1. SnZrBa2O6 (space group P4/mmm, no. 123), Cl-for-O substitution (Cl_O) (next to 1 Sn and 1 Zr), site fraction 1/24: SevenNet-0 (machine-learned potential) energy of substitution 2.59 eV
2. MoNbS4 (space group C2/m, no. 12), ultrathin sheet, 1-layer: LDA computed E_gap 0.00 eV
3. ordered Sc0.75In0.25N (space group Pm-3m, no. 221): LDA bulk elastic modulus 217 GPa
4. rock-salt aluminum nitride(001), film thickness 10.1 Å: GGA-PBE computed E_gap 3.32 eV [lab value: bulk AlN (wurtzite, P63mc): band gap 6.2 eV (298 K)]
5. In3PSb2 (space group Pmm2, no. 25): AM05 (remark: doubtful: it includes the strain energy of another functional's geometry) heat of formation -0.10 eV/atom
6. L21 AlCu2Zr(110), film thickness 4.4 Å: GGA-PBEsol surface formation energy 1.90 J/m²
7. WSeTe (space group P3m1, no. 156): PBE+rVV10L computed largest E_g near the Fermi energy 0.584 eV, computed energy of the lowest unoccupied state relative to the highest occupied state 0.584 eV
8. ordered NbS0.75SeTe0.25 (space group Cm, no. 8): r²SCAN+D3(BJ) density of states N(E) averaged over approximately E_F ± 0.4 eV 0.646 states/eV per atom
9. Nb2Ta2C3N (space group P3m1, no. 156): PET-OMat-S (machine-learned potential) cell volume per atom 11.2 Å3/atom
10. ordered In0.75Ga0.25Sb (space group Cm, no. 8), S-for-Sb substitution (S_Sb) (site 2 of 4), with 25% sulfur: GGA-PBE computed energy of the lowest unoccupied state relative to the highest occupied state 0.000 eV
11. ordered W0.375Mo0.625N (space group P-6m2, no. 187), S-for-N substitution (S_N) (site 4 of 4), with 12.5% sulfur: r²SCAN a 2.874 Å, c lattice constant 23.66 Å, average nearest-neighbor distance at the 6-coordinate dopant site 2.475 Å, change in cell volume per atom 4.914 %
12. ordered InTe0.25Se0.25S0.5 (space group Cm, no. 8), ultrathin sheet, 2 layers thick: r²SCAN+D3(BJ) cleavage energy E_cl 0.24 J/m²